Calculated properties

formula	case	functional	remark	Bader charge of the reacting O atom at the transition state [e]	Bader charge of the reacting H atom at the transition state [e]	Bader charge of the reacting Si atom at the transition state [e]	Bader charge of the reacting N atom at the transition state [e]
methylated amorphous SiO2 with 2.8 Si-CH3/nm² and 1.4 OH/nm² (model of SiOCH)	reaction O-H* + SiH(NMe2)3 → O-SiH(NMe2)2* + HNMe2 (SiH(NMe2)3 = tris(dimethylamino)silane) at a full inhibitor layer of (dimethylamino)trimethylsilane (bound by SiMe3(NMe2) + H* → SiC3H9* + C2H7N; 0.7 per nm²), 1.45 nm² supercell	r2SCAN+rVV10	one patch of a glass that a learned potential made; the slab may have a lower form	-1.59	0.45	3.08	-1.31